- ScPb2TaO6 (P4/mmm), at 4 GPa: HSE calculated minimum direct band gap 3.124 eV
- C16Co3CrNO14 (No. 11): DD-RSH-CAM calculated minimum direct band gap 5.044 eV